Formula  Method  Remark  Thermochemical onset at 0 K [eV]
gas-phase dissociative ionization e⁻ + ScMe3 → ScMe2⁺ + CH3 + 2 e⁻  B2GP-PLYP-D3(BJ)//ωB97X-D3(BJ)  not checked against measurements  8.92